DFT (LDA) run on Li2Y (Fd-3m, #227), neutral vacant Li site, 24-atom host supercell (remark: doubtful: the average over energy may be far from the value at the Fermi level itself, and can even change the other way) finished: density of states within about 0.4 eV of the Fermi level = 0.992 states/eV per atom
DFT-PBE run on ordered AgAsS1.5Se1.5 (Cm, #8) finished: density of states within about 0.4 eV of the Fermi level = 0.277 states/eV per atom
LDA (VWN) run on ordered Hf0.5Zr0.5N (P4/mmm, #123) finished: density of states within about 0.4 eV of the Fermi level = 0.323 states/eV per atom
DFT-PBE run on Ta3CN2 (P-6m2), neutral N vacancy, 24-atom cell finished: density of states within about 0.4 eV of the Fermi level = 0.361 states/eV per atom
optB88-vdW run on CoAg3Al6 (P3m1, #156), Cd at the Al position (next to 1 Co), 1 in every 18 substituted finished: density of states within about 0.4 eV of the Fermi level = 0.235 states/eV per atom
DFT-PBE run on tetragonal WSi2 (I4/mmm, #139), neutral vacant W site, (001)-oriented, in-plane biaxial strain of -2.4%, supercell size 27 atoms finished: density of states within about 0.4 eV of the Fermi level = 0.176 states/eV per atom
DFT-PBE run on Ga5Al3N3Sb4As (P3m1, #156) finished: density of states within about 0.4 eV of the Fermi level = 0.223 states/eV per atom
DFT-PBE run on Hf2AuAl3 (R-3m, #166), neutral Al-on-Hf antisite, 24-atom host supercell finished: density of states within about 0.4 eV of the Fermi level = 0.528 states/eV per atom
GFN1-xTB (tight binding) run on ordered Ge1.5Si1.5C (R3m, #160), As at the Si position (next to 3 C and 1 Si), 1 in every 12 substituted finished: density of states within about 0.4 eV of the Fermi level = 0.117 states/eV per atom
DFT-PBE run on eta2-AlCu (C2/m) finished: density of states within about 0.4 eV of the Fermi level = 0.211 states/eV per atom
AM05 run on ZrVSi4 (F222, #22) finished: density of states within about 0.4 eV of the Fermi level = 0.323 states/eV per atom
DFT (LDA) run on Ge4S4Te3Se, sheet finished: density of states within about 0.4 eV of the Fermi level = 0.461 states/eV per atom, mean in-plane Young's modulus of the sheet = 24.93 N/m
GFN1-xTB (tight binding) run on TiMo2SnS8 (C2/m, #12) finished: density of states within about 0.4 eV of the Fermi level = 0.667 states/eV per atom
DFT-PBE run on Sn4As3P (Pm-3m), Sb substituting for Sn (next to 6 As), 1 in 16 finished: density of states within about 0.4 eV of the Fermi level = 0.370 states/eV per atom
DFT-PBEsol run on Ta2NbIr (Fm-3m), Pd substituting for Ir, 25% Pd finished: density of states within about 0.4 eV of the Fermi level = 0.646 states/eV per atom
DFT (r2SCAN) run on Ca2SnGe2 (P4/mbm, #127) finished: density of states within about 0.4 eV of the Fermi level = 0.379 states/eV per atom